DFT results

CaGdIn<sub>2</sub> in P4/mmm, #123 by DFT (r2SCAN) => calculated density 6.41 g cm⁻³, energy above the lowest-energy combination of other phases 19 meV per atom, crystal binding energy relative to isolated atoms 3.31 eV/atom, total DOS at the Fermi energy 0.54 per eV per atom